Computed values

| formula | space group | case | theory | remark | density of states within about 0.4 eV of the Fermi level [states/eV per atom] |
|---|---|---|---|---|---|
| Ni4CuAuIn6 | Immm, No. 71 | - | revPBE | doubtful: the average over energy may be far from the value at the Fermi level itself, and can even change the other way | 0.481 |
| Na2NBr | P-6m2, No. 187 | - | vdW-DF-C09 | - | 0.317 |
| La3YAs4 | I4/mmm, No. 139 | - | LDA | - | 0.164 |
| CSi7 | P-4m2, No. 115 | Si-site B (BSi) (site 2 of 4), 1 out of 28 | GFN1-xTB (tight binding) | - | 0.159 |
| Ca2NiH4 | Cmmm, No. 65 | Ca-site Pb (PbCa), 1 out of 8 | PBE | - | 0.286 |
| Ni2Zn2SbAs | P4mm, No. 99 | As-site P (PAs), 1 out of 4 | PBEsol | - | 0.401 |
| HfScW2Mo2 | Imm2, No. 44 | - | optB88-vdW | - | 0.802 |
| MoAl5 | P6322, No. 182 | Al-site Pb (PbAl) (site 1 of 3), 1 out of 30 | PBEsol | - | 0.212 |